First-principles data

Task: estimate the LAK on r2SCAN geometries result for an O atom (bonded to 1 Ga and 2 Zn at 1.81 to 1.95 Å) in InGaZnO4 (amorphous, low density, 5.24 g/cm³) (quenched sample no. 6, free of defects) (remark: such values missed their lab check; a learned potential made the glass; the sign means little, as η is near 1).
Answer: nuclear quadrupole coupling constant C_Q of ¹⁷O -3.69 MHz